{"compound": "SnC", "space_group": "P3m1, no. 156", "method": "GGA-PBEsol", "remark": "without LO-TO splitting", "highest phonon wavenumber at q = 0 (without LO–TO splitting) [cm-1]": 648}